1. CaLa7Sc8O24 (Pm): DFT (r2SCAN) Ca 3d PDOS at E<sub>F</sub> (states/eV/Ca atom) 0.034, La 5d PDOS at E<sub>F</sub> (states/eV/La atom) 0.038, La 4f PDOS at E<sub>F</sub> (states/eV/La atom) 0.026, Sc 3d PDOS at E<sub>F</sub> (states/eV/Sc atom) 0.026, O 2p PDOS at E<sub>F</sub> (states/eV/O atom) 0.67
2. monoclinic C1 Co2 Ge2 Y2 (C2/m, #12): DFT (r2SCAN) Y 4d PDOS at E<sub>F</sub> (states/eV/Y atom) 0.54, Co 3d PDOS at E<sub>F</sub> (states/eV/Co atom) 0.72, Ge 4s PDOS at E<sub>F</sub> (states/eV/Ge atom) 0.017, Ge 4p PDOS at E<sub>F</sub> (states/eV/Ge atom) 0.23, C 2p PDOS at E<sub>F</sub> (states/eV/C atom) 0.22
3. CsKCd2BiSb (P3m1): r²SCAN+rVV10 Cd 4d PDOS at E<sub>F</sub> (states/eV/Cd atom) 0.001, Bi 6s PDOS at E<sub>F</sub> (states/eV/Bi atom) 0.00, Bi 6p PDOS at E<sub>F</sub> (states/eV/Bi atom) 0.056, Sb 5s PDOS at E<sub>F</sub> (states/eV/Sb atom) 0.00, Sb 5p PDOS at E<sub>F</sub> (states/eV/Sb atom) 0.003
4. MoInSn (Fddd): DFT (r2SCAN) Mo 4d PDOS at E<sub>F</sub> (states/eV/Mo atom) 0.92, In 5s PDOS at E<sub>F</sub> (states/eV/In atom) 0.040, In 5p PDOS at E<sub>F</sub> (states/eV/In atom) 0.19, Sn 5s PDOS at E<sub>F</sub> (states/eV/Sn atom) 0.027, Sn 5p PDOS at E<sub>F</sub> (states/eV/Sn atom) 0.22
5. Ta5W3 (Cmmm): DFT (r2SCAN) Ta 5d PDOS at E<sub>F</sub> (states/eV/Ta atom) 0.79, W 5d PDOS at E<sub>F</sub> (states/eV/W atom) 0.74
6. orthorhombic Co1 Rh1 Y6 (Pmn2<sub>1</sub>, #31): DFT (r2SCAN) Y 4d PDOS at E<sub>F</sub> (states/eV/Y atom) 0.98, Co 3d PDOS at E<sub>F</sub> (states/eV/Co atom) 0.61, Rh 4d PDOS at E<sub>F</sub> (states/eV/Rh atom) 0.23
7. orthorhombic Ni4 Sc3 Sn4 (Immm, #71): DFT (r2SCAN) Sc 3d PDOS at E<sub>F</sub> (states/eV/Sc atom) 0.77, Ni 3d PDOS at E<sub>F</sub> (states/eV/Ni atom) 0.59, Sn 5s PDOS at E<sub>F</sub> (states/eV/Sn atom) 0.021, Sn 5p PDOS at E<sub>F</sub> (states/eV/Sn atom) 0.26
8. tetragonal Ga16 Pd3 Y4 (P4/mmm, #123): DFT (r2SCAN) Y 4d PDOS at E<sub>F</sub> (states/eV/Y atom) 0.26, Pd 4d PDOS at E<sub>F</sub> (states/eV/Pd atom) 0.13, Ga 4s PDOS at E<sub>F</sub> (states/eV/Ga atom) 0.066, Ga 4p PDOS at E<sub>F</sub> (states/eV/Ga atom) 0.14
9. Nb2Pd9Te (P4/mmm): DFT (r2SCAN) Nb 4d PDOS at E<sub>F</sub> (states/eV/Nb atom) 0.79, Pd 4d PDOS at E<sub>F</sub> (states/eV/Pd atom) 0.15, Te 5s PDOS at E<sub>F</sub> (states/eV/Te atom) 0.084, Te 5p PDOS at E<sub>F</sub> (states/eV/Te atom) 0.36
10. hexagonal Al1 Ce1 H2 Ir1 (P6<sub>3</sub>/mmc, #194): DFT (r2SCAN) Ce 5d PDOS at E<sub>F</sub> (states/eV/Ce atom) 0.69, Ce 4f PDOS at E<sub>F</sub> (states/eV/Ce atom) 0.52, Ir 5d PDOS at E<sub>F</sub> (states/eV/Ir atom) 0.23, Al 3p PDOS at E<sub>F</sub> (states/eV/Al atom) 0.50, H 1s PDOS at E<sub>F</sub> (states/eV/H atom) 0.007
11. CaYZn10 (Pmmm): DFT (r2SCAN) Ca 3d PDOS at E<sub>F</sub> (states/eV/Ca atom) 0.50, Y 4d PDOS at E<sub>F</sub> (states/eV/Y atom) 0.90, Zn 3d PDOS at E<sub>F</sub> (states/eV/Zn atom) 0.007
12. monoclinic Hf1 Ni1 Si2 Zr1 (C2/m, #12): DFT (r2SCAN) Hf 5d PDOS at E<sub>F</sub> (states/eV/Hf atom) 0.88, Zr 4d PDOS at E<sub>F</sub> (states/eV/Zr atom) 1.07, Ni 3d PDOS at E<sub>F</sub> (states/eV/Ni atom) 0.51, Si 3p PDOS at E<sub>F</sub> (states/eV/Si atom) 0.16
13. orthorhombic B2 Cr2 Ir1 (Pnnm, #58): DFT (r2SCAN) Cr 3d PDOS at E<sub>F</sub> (states/eV/Cr atom) 0.66, Ir 5d PDOS at E<sub>F</sub> (states/eV/Ir atom) 0.41, B 2p PDOS at E<sub>F</sub> (states/eV/B atom) 0.11
14. cubic P12 Ru4 Y1 (Im-3, #204): DFT (r2SCAN) Y 4d PDOS at E<sub>F</sub> (states/eV/Y atom) 0.073, Ru 4d PDOS at E<sub>F</sub> (states/eV/Ru atom) 0.21, P 3p PDOS at E<sub>F</sub> (states/eV/P atom) 0.23
15. Lu3Ru2Pd (P4/mmm): DFT (r2SCAN) Lu 5d PDOS at E<sub>F</sub> (states/eV/Lu atom) 0.34, Lu 4f PDOS at E<sub>F</sub> (states/eV/Lu atom) 0.003, Ru 4d PDOS at E<sub>F</sub> (states/eV/Ru atom) 0.28, Pd 4d PDOS at E<sub>F</sub> (states/eV/Pd atom) 0.061
16. rhombohedral Ca3 Cu7 Ga2 (R-3m, #166): DFT (r2SCAN) Ca 3d PDOS at E<sub>F</sub> (states/eV/Ca atom) 0.49, Cu 3d PDOS at E<sub>F</sub> (states/eV/Cu atom) 0.092, Ga 4s PDOS at E<sub>F</sub> (states/eV/Ga atom) 0.075, Ga 4p PDOS at E<sub>F</sub> (states/eV/Ga atom) 0.38
17. NTe2O7 (Pnma): r²SCAN+rVV10 N 2p PDOS at E<sub>F</sub> (states/eV/N atom) 0.00, Te 5s PDOS at E<sub>F</sub> (states/eV/Te atom) 0.061, Te 5p PDOS at E<sub>F</sub> (states/eV/Te atom) 0.054, O 2p PDOS at E<sub>F</sub> (states/eV/O atom) 0.26
18. rhombohedral La3 N1 Zn1 (R-3c, #167): r²SCAN+rVV10 La 5d PDOS at E<sub>F</sub> (states/eV/La atom) 0.35, La 4f PDOS at E<sub>F</sub> (states/eV/La atom) 0.031, Zn 3d PDOS at E<sub>F</sub> (states/eV/Zn atom) 0.005, N 2p PDOS at E<sub>F</sub> (states/eV/N atom) 0.018
19. monoclinic Co1 Hf2 Ni6 (C2/m, #12): DFT (r2SCAN) Hf 5d PDOS at E<sub>F</sub> (states/eV/Hf atom) 0.59, Co 3d PDOS at E<sub>F</sub> (states/eV/Co atom) 1.11, Ni 3d PDOS at E<sub>F</sub> (states/eV/Ni atom) 0.64
20. trigonal Hf1 Mn3 (P3m1, #156): DFT (r2SCAN) Hf 5d PDOS at E<sub>F</sub> (states/eV/Hf atom) 0.62, Mn 3d PDOS at E<sub>F</sub> (states/eV/Mn atom) 0.44
21. monoclinic Au1 Sb2 Se1 (C2/m, #12): DFT (r2SCAN) Au 5d PDOS at E<sub>F</sub> (states/eV/Au atom) 0.096, Sb 5s PDOS at E<sub>F</sub> (states/eV/Sb atom) 0.038, Sb 5p PDOS at E<sub>F</sub> (states/eV/Sb atom) 0.61, Se 4p PDOS at E<sub>F</sub> (states/eV/Se atom) 0.43
22. monoclinic Ge2 In1 Se3 Y6 (C2/m, #12): r²SCAN+rVV10 Y 4d PDOS at E<sub>F</sub> (states/eV/Y atom) 0.43, In 5s PDOS at E<sub>F</sub> (states/eV/In atom) 0.004, In 5p PDOS at E<sub>F</sub> (states/eV/In atom) 0.75, Ge 4s PDOS at E<sub>F</sub> (states/eV/Ge atom) 0.005, Ge 4p PDOS at E<sub>F</sub> (states/eV/Ge atom) 0.26, Se 4p PDOS at E<sub>F</sub> (states/eV/Se atom) 0.041
23. Y5ZrAs6 (C2/m): DFT (r2SCAN) Y 4d PDOS at E<sub>F</sub> (states/eV/Y atom) 0.23, Zr 4d PDOS at E<sub>F</sub> (states/eV/Zr atom) 0.53, As 4s PDOS at E<sub>F</sub> (states/eV/As atom) 0.001, As 4p PDOS at E<sub>F</sub> (states/eV/As atom) 0.066
24. rhombohedral Ni2 Ru1 Sc4 (R-3m, #166): DFT (r2SCAN) Sc 3d PDOS at E<sub>F</sub> (states/eV/Sc atom) 0.48, Ni 3d PDOS at E<sub>F</sub> (states/eV/Ni atom) 0.18, Ru 4d PDOS at E<sub>F</sub> (states/eV/Ru atom) 0.17
25. hexagonal In3 Sc1 Y5 (P-62m, #189): DFT (r2SCAN) Y 4d PDOS at E<sub>F</sub> (states/eV/Y atom) 0.64, Sc 3d PDOS at E<sub>F</sub> (states/eV/Sc atom) 0.53, In 5s PDOS at E<sub>F</sub> (states/eV/In atom) 0.007, In 5p PDOS at E<sub>F</sub> (states/eV/In atom) 0.15
26. LaAuSb2 (P4/nmm): r²SCAN+rVV10 La 5d PDOS at E<sub>F</sub> (states/eV/La atom) 0.18, La 4f PDOS at E<sub>F</sub> (states/eV/La atom) 0.073, Au 5d PDOS at E<sub>F</sub> (states/eV/Au atom) 0.058, Sb 5s PDOS at E<sub>F</sub> (states/eV/Sb atom) 0.024, Sb 5p PDOS at E<sub>F</sub> (states/eV/Sb atom) 0.28
27. LaMg9Ga3 (C2/m): DFT (r2SCAN) La 5d PDOS at E<sub>F</sub> (states/eV/La atom) 0.83, La 4f PDOS at E<sub>F</sub> (states/eV/La atom) 0.13, Ga 4s PDOS at E<sub>F</sub> (states/eV/Ga atom) 0.083, Ga 4p PDOS at E<sub>F</sub> (states/eV/Ga atom) 0.33
28. cubic In1 La1 Mg1 Y1 (F-43m, #216): DFT (r2SCAN) La 5d PDOS at E<sub>F</sub> (states/eV/La atom) 1.09, La 4f PDOS at E<sub>F</sub> (states/eV/La atom) 0.098, Y 4d PDOS at E<sub>F</sub> (states/eV/Y atom) 1.20, In 5s PDOS at E<sub>F</sub> (states/eV/In atom) 0.026, In 5p PDOS at E<sub>F</sub> (states/eV/In atom) 0.079
29. cubic N1 Pd2 Ti4 (Fd-3m, #227): DFT (r2SCAN) Ti 3d PDOS at E<sub>F</sub> (states/eV/Ti atom) 1.24, Pd 4d PDOS at E<sub>F</sub> (states/eV/Pd atom) 0.28, N 2p PDOS at E<sub>F</sub> (states/eV/N atom) 0.030
30. tetragonal Al4 Au3 Ca2 Pt1 (P-4m2, #115): DFT (r2SCAN) Ca 3d PDOS at E<sub>F</sub> (states/eV/Ca atom) 0.47, Pt 5d PDOS at E<sub>F</sub> (states/eV/Pt atom) 0.29, Au 5d PDOS at E<sub>F</sub> (states/eV/Au atom) 0.097, Al 3p PDOS at E<sub>F</sub> (states/eV/Al atom) 0.51
31. tetragonal Hf1 Ir1 Ni1 Zn1 (I-4m2, #119): DFT (r2SCAN) Hf 5d PDOS at E<sub>F</sub> (states/eV/Hf atom) 0.43, Ni 3d PDOS at E<sub>F</sub> (states/eV/Ni atom) 0.23, Ir 5d PDOS at E<sub>F</sub> (states/eV/Ir atom) 0.17, Zn 3d PDOS at E<sub>F</sub> (states/eV/Zn atom) 0.010
32. monoclinic In3 Ti4 Zn2 (C2/m, #12): DFT (r2SCAN) Ti 3d PDOS at E<sub>F</sub> (states/eV/Ti atom) 0.69, Zn 3d PDOS at E<sub>F</sub> (states/eV/Zn atom) 0.011, In 5s PDOS at E<sub>F</sub> (states/eV/In atom) 0.017, In 5p PDOS at E<sub>F</sub> (states/eV/In atom) 0.17